Calculated properties

When a surface Si atom (bonded to 3 O and Cl; 1.9 Å below the surface's top heavy atom; one of 4 alike) of α-cristobalite-type SiO2(101) with a surface chlorine concentration of 4.9 × 10¹⁸ atoms m⁻² is calculated with PBEsol ΔSCF on r2SCAN+rVV10 geometries (remark: its lab check passed, but had no case like this), the Si 2p3/2 BE (vs. E_vac, one-point calibration to experiment) is 108.92 eV and the Si 2p3/2 relative binding energy (substrate line set to zero) is 0.15 eV.

When a surface Si atom (bonded to H and 2 Si, and to Al of the adsorbate; 0.2 Å above the adsorbate-free surface's top heavy atom) beside reacted AlHMe2 (inserted into a surface Si-Si bond) on dimerized Si(100) (2×1) with a monolayer of H, one on each dimer atom (surface concentration Γ = 0.85 nm⁻²) is calculated with HSE06 ΔSCF on r2SCAN+rVV10 geometries (remark: its lab check passed, but had no case like this; other products may be lower), the Si 2p3/2 binding energy (referenced to the vacuum level of the adsorbate-free surface, calibrated to one measured line) is 103.68 eV and the Si 2p3/2 relative binding energy (substrate line set to zero) is -0.23 eV.

When a surface Si atom (bonded to 4 N; 2.7 Å below the surface's top heavy atom; one of 9 alike) of β-Si3N4(0001) with 6.0 F and 6.0 NH per nm² is calculated with PBEsol ΔSCF on r2SCAN+rVV10 geometries (remark: its lab check passed, but had no case like this), the Si 2p3/2 BE (vs. E_vac, one-point calibration to experiment) is 106.75 eV.

When a surface Si atom (bonded to 4 Ni and Si, and to N of the adsorbate; level with the adsorbate-free surface's top heavy atom) beside intact adsorbed SiH2(NMe2)2 on bare NiSi(010), in the setting Pnma, whose b is the shortest axis (coverage 0.89 per nm²) is calculated with RPBE ΔSCF on r2SCAN+rVV10 geometries (remark: its lab check passed, but had no case like this; the thin slab distorts; the surface is metastable, as it has a lower form), the Fermi-referenced Si 2p3/2 XPS binding energy calibrated to a single measured peak is 100.20 eV and the Si 2p3/2 relative binding energy (substrate line set to zero) is 0.52 eV.